Simulation summary

Ni<sub>2</sub>GaAs in No. 31 | DFT-PBEsol | magnetization M: 0.0 μB per atom
Ca<sub>3</sub>MgAlCO<sub>2</sub>N in No. 160 | DFT-HSE06 | calculated energy band gap: 2.4 eV
Mg<sub>4</sub>HgCd<sub>2</sub>ZnSb<sub>16</sub> in No. 1 | derived from AMSET without the carriers' screening of phonons (r²SCAN's bands fitted to HSE06's, with spin-orbit coupling), and from the phonons' Boltzmann equation (r²SCAN+rVV10) | p-type zT_max at 600 K with κ<sub>lat</sub> extrapolated from 300 K: 0.64
Sc<sub>3</sub>Au<sub>3</sub>SnGe<sub>2</sub> in No. 156 | SCAN | ρ<sub>calc</sub>: 8.91 g/cc
FeAlF<sub>5</sub> in No. 12 | r²SCAN+U | maximum local moment m<sub>max</sub>: 3.42 Bohr magnetons | volume magnetization μ<sub>0M</sub>: 0.00 T | min(E<sub>non</sub>-FM) − E<sub>FM</sub>: -1 meV per magnetic atom
RbK3O in Cmcm, spin-orbit: if heavy | DFT-r2SCAN | r2SCAN square-wire resistivity ρ (w = 8 nm, T = 300 K, any SOC correction included): 83.1 micro-ohm cm
Be3Al2Si6O18 in P6/mcc, temperature: 300 | DFT-r2SCAN | κ<sub>L</sub>,c(300 K) from DFT (r2SCAN) + phonon BTE: 20.05 W/(m·K) | lattice heat conductivity over linear thermal expansivity (λ<sub>lat</sub>/α) at 300 K with the r2SCAN functional: 16.47 MW/m; vs measured: thermal conductivity 5.5 W/(m K) (beryl, single crystal, along c, 311 K, natural aquamarine)
rock-salt tantalum carbide, wavelength: 633, thickness: 10 | DFT-r2SCAN | minimum principal-axis plasma energy ħω_p,min: 8.45 eV | middle principal plasma frequency normalised by the highest: 1 | reflectivity R(λ = 633 nm): 68 % | plasmonic FOM (−Re ε/Im ε) at 633 nm: 1.04 | lightness index L*: 82 | a* value: -2
Ta<sub>2</sub>Ru<sub>4</sub>CdSn in No. 123 | r²SCAN+rVV10 | magnetization M: 0.0 μB per atom
CdCN<sub>2</sub> (cadmium cyanamide) in No. 166 | a photodiode's simulation (drift-diffusion, with HSE06's gap and AMSET on r²SCAN's bands) | photodiode f<sub>3dB</sub>: 1.32 GHz | η × f<sub>3dB</sub>: 1.31 GHz | J<sub>sat</sub>: 157.2 A/cm² | QE at 248 nm: 99 %
Ca<sub>4</sub>ZnSi<sub>7</sub> in No. 5 | DFT-r2SCAN | volume per atom: 20 Å³/atom
AgGa<sub>2</sub>AsS<sub>2</sub> in No. 186 | TASK | calculated energy band gap: 2.0 eV
Sn<sub>2</sub>OIF in No. 14 | r²SCAN with the gap of HSE06, with independent particles | film extinction coefficient at 248 nm: 1.58 | index of refraction of the film at 248 nm: 2.58
AgNbO3 in R3c | r²SCAN+rVV10 | formation energy: -2.1 eV per atom
FePtO<sub>2</sub> in No. 166 | r²SCANh | calculated energy band gap: 0.0 eV
YAgO<sub>2</sub> in No. 166 | DD-r²SCANH with spin-orbit coupling | difference between the lowest direct and fundamental band gaps (E<sub>dir</sub> − E<sub>g</sub>) in DD-r2SCANH: 0.53 eV